Q: What does LAK on r²SCAN geometries give for an O atom (bonded to 1 In, 1 Ga and 1 Zn; 2.77 Å from the defect) at interstitial H (charge -1; as a hydroxyl; nearest metals Ga at 2.4 Å, In at 2.6 Å, In at 2.7 Å, Ga at 2.7 Å and Ga at 2.9 Å) in InGaZnO4 (amorphous, low density, 5.53 g/cm³) (remark: such values missed their lab check; a learned potential made the glass; metals trap two of the electrons, and in HSE06 such forms are almost never as stable as charge +1)?
A: The oxygen-17 quadrupolar coupling C_Q is 3.29 MHz.

Task: estimate the HSE06 on r²SCAN geometries result for an O atom (of a hydroxyl; neighbours Zn at 2.00 Å (which has 4 O), In at 2.21 Å (5 O), In at 2.27 Å (6 O); H at 0.971 Å; 0.97 Å from the defect) at interstitial H (charge +1; as a hydroxyl; nearest metals Zn at 2.2 Å, Ga at 2.5 Å, In at 2.6 Å, In at 2.9 Å and In at 2.9 Å) in amorphous mixed oxide of indium, gallium and zinc in the atomic proportions 3:1:2 (remark: such values missed their lab check; a learned potential made the glass).
Answer: oxygen-17 quadrupolar coupling C_Q -6.62 MHz and η (EFG) 0.08